Calculated properties

- Mg₃CdPdPtCu₆ (space group R3m): BEEF-vdW (remark: doubtful: it includes the strain energy of another functional's geometry) alloy formation enthalpy from the R3̄m parent compounds Mg₄PdPtCu₆ and Cd₄PdPtCu₆ 0.036 meV per atom